According to r²SCAN, ScHfN2 (Fd-3m) has a density of 9.11 g/cm³, an energy above competing phases of -3 meV/atom, a cohesive energy of 7.10 eV/atom and a states at Fermi level of 0.22 per eV per atom. According to r²SCAN, orthorhombic NaCa$_2$BiH$_2$ (Cmcm) has a magnetic moment of 0.0 μB per atom.